Cd2H3F [Pn-3m] by DFT (r2SCAN) -> effective mass of electrons 0.34 mₑ
CaPbZrTiO6 [Pm] by LDA+U (remark: doubtful) -> effective mass of electrons 0.90 mₑ
ordered InSe0.5S0.5 [P3m1] by PBE+D3(BJ) -> effective mass of electrons 0.10 mₑ
TiC2O6 [C222] by LAK -> effective mass of electrons 2.06 mₑ
LaSiGeTaO8 [I-4m2] by DFT (r2SCAN) (remark: doubtful) -> effective mass of electrons 2.27 mₑ
ordered In0.5Ga0.5ScO3 [R3] by DFT-PBE -> effective mass of electrons 0.38 mₑ
InGa2Al3Sb6 [C2] by DFT (r2SCAN) (remark: doubtful) -> effective mass of electrons 0.13 mₑ
ordered Rb2Se0.5S0.5 [P4/mmm] by DFT (r2SCAN) -> effective mass of electrons 0.35 mₑ
ordered Na2Se0.75S0.25 [Pm-3m] by DFT (r2SCAN) -> effective mass of electrons 0.27 mₑ
ordered In0.4Ga0.2Al0.4As [R3m] by AM05 -> effective mass of electrons 0.04 mₑ
Ag3In2BiO6 [C2/m] by PBE+D3 -> effective mass of electrons 0.91 mₑ
ordered GaAl0.5In0.5O3 [R3] by DFT (r2SCAN) -> effective mass of electrons 0.28 mₑ
bismuth selenoiodide (BiSeI) [Pnma] by MS2 -> effective mass of electrons 0.31 mₑ
WSSe [P3m1], 2D slab, 1 layer by DFT-PBE -> effective mass of electrons 0.32 mₑ
GeSnSiN4 [Pm] by GLLB-SC -> effective mass of electrons 0.29 mₑ
SnPtS4 [P2/m], sheet, 1 layer by PBE+D3(BJ) -> effective mass of electrons 0.52 mₑ
α-PtO2 [P-3m1], sheet, 2 layers by DFT (LDA) -> effective mass of electrons 1.00 mₑ
ordered In0.75Al0.125Ga0.125P [Pm] by DFT (r2SCAN) -> effective mass of electrons 0.13 mₑ
potassium tetrabromopalladate(II) (K2PdBr4) [P4/mmm] by rSCAN -> effective mass of electrons 0.74 mₑ
Cs2FI [P4/mbm] by SCAN -> effective mass of electrons 0.40 mₑ
MoSeTe [R3m], 2D slab, 2 layers by DFT (LDA) -> effective mass of electrons 0.60 mₑ
ordered Hf0.5Zr0.5O2 [I41/a] by DFT-PBEsol (remark: doubtful) -> effective mass of electrons 0.81 mₑ
ZnHfO2F2 [Cm] by DFT-PBE -> effective mass of electrons 0.51 mₑ
BiSbTe3 [P2/m], sheet, 1 layer by PBE+D3(BJ) -> effective mass of electrons 0.10 mₑ